DFT results

1. corundum (Al2O3), tellurium incorporated on the oxygen sublattice (TeO), N↑ − N↓ equivalent to 1 μB at q = +3 and 0 μB at q = +2, higher-lying local minimum at q = +2: HISS (remark: one charge is never the lowest (negative U); such values missed their lab check) PL FWHM (0 K, electron capture, initial charge +3) 0.68 eV, luminescence band width at 0 K for capture of a hole by the defect with charge +2 0.66 eV
2. 4H-SiC(000-1):H (1 H per top C), band of the C-H stretch of CH bonded to three Si (12 modes per cell), slab model with a cell area of 1.0 nm²: r2SCAN+rVV10 (remark: not checked against measurements) surface-normal component of the infrared intensity per cell 35 km/mol
3. Ir(111)-(2×2)-O (fcc hollow, 1/4 ML), band of the skeletal bend at CH bonded to two C and Ru (mixed with the bend of CH bonded to two C and Ru; the 2nd highest in wavenumber of 3 such; one mode per cell) at the reacting site after the step Ru(EtCp)2 → C14H17Ru* + H* (Ru(EtCp)2 dissociates at a C-H bond of an ethyl's CH3), slab model with a cell area of 1.0 nm²: r2SCAN+rVV10 (remark: such values missed their lab check in r2SCAN+rVV10; the product may have lower forms) ν̃_harm 849 cm⁻¹
4. amorphous SiO2 of low density, reaction Si-O + H2 → Si-H + H-O of one molecule with one Si-O bond, at one 1.63 Å bond picked for a low transition state, with the attacked Si bonded to 4 O, and the leaving O to 2 Si at an angle of 125° to the bond, with the molecule beside it, before it reacts: r2SCAN+rVV10 (remark: the glass is a bond-switching model) q_Bader(attacked Si) 3.26 e, Bader charge of the leaving oxygen -1.63 e, net Bader charge on the reacting molecule's attacking H 0.00 e, net Bader charge on the transferring H 0.00 e
5. hydroxyl-covered m-HfO2(001) bearing 7.6 bridging OH/nm², ordered monolayer of the silanetriol C10H7F17O3Si (O-H* + R-Si(OH)3 → O-Si(OH)2R* + H2O, R = 1H,1H,2H,2H-perfluorodecyl): rev-vdW-DF2 (remark: not checked against measurements; the silanes aren't cross-linked; a small difference, which magnifies errors) differential reaction energy per molecule from 2.53 to 3.79 molecules/nm² (negative = favorable) -2.1 eV
6. YPtGe2 (space group Immm), crystal structure from r²SCAN, cell edges a, b, c in order of increasing length: LAK + Boltzmann transport with a constant mean free path (remark: the same calculation in r2SCAN missed its lab check; so anisotropic that a polycrystal's value can lie far from the mean) apparent carrier conc. n_Hall at 295 K (from magnitude of avg. RH) 0.968 ×10²² cm⁻³, Hall mobility μH at 295 K per nanometer of mean free path 2.40 cm2/V·s
7. the gas-phase ligand exchange NbCl5 + GeH4 → NbHCl4 + GeH3Cl: PBE0-D3(BJ)//ωB97X-D3(BJ) (remark: not checked against measurements) reaction enthalpy ΔHr (298 K) 36.8 kJ mol⁻¹
8. hydroxylated h-La2O3(0001) with 10.0 OH/nm², reaction O-H* + O-Ta(NMe2)4* → (O)2Ta(NMe2)3* + HNMe2 (later ligand exchange; following O-H* + Ta(NMe2)5 → O-Ta(NMe2)4* + HNMe2; the grafted Ta is bonded to one O of the surface), 1.20 nm² simulation cell: RPBE//r2SCAN+rVV10 (remark: not checked against measurements) reaction energy ΔEr to the isolated products -0.20 eV, reaction energy to separated products at the most favourable site found -1.03 eV, surface reaction energy excluding product desorption 0.13 eV, desorption energy of the gas-phase product -0.34 eV
9. B diffusion along the Σ3 (110) twist grain boundary in bcc W: RPBE (remark: the same calculation in r2SCAN missed its lab check) interstitial B Em ∥ [1-12] 1.90 eV, interstitial B Em ∥ [1-1-1] 2.40 eV
10. gaseous Zr(tBu)(OMe)3, name: (tert-butyl)trimethoxozirconium: PBE0-D3(BJ)//ωB97X-D3(BJ) (remark: not checked against measurements; the ion is at best metastable) EA_adiab -0.32 eV, negative-ion vertical detachment energy 0.67 eV
11. reaction Ni(iPr-amd)2* → Ni(iPr-amd)* + iPr-amd* on Al/Ni-terminated NiAl(110) precovered with 2.4 CH3 per nm², 1.64 nm² cell, iPr-amd: N,N'-diisopropylacetamidinate: harmonic transition-state theory on RPBE//rev-vdW-DF2 (remark: any barrier to entering the layer is left out; only an estimate, as no saddle converged; may be too fast, as any rise to the separated fragments isn't counted) log10 of the unblocked reaction probability per gas-surface encounter at 300 °C (no blocking by the layer) -25.8
12. cyclo[C(CH3)(O)CHCCCH] adsorbed on Rh(100): optB88-vdW//rev-vdW-DF2 (remark: the same calculation in rev-vdW-DF2 missed its lab check) ΔE_form with CH4, H2O and H2 gases as the energy reference 6.22 eV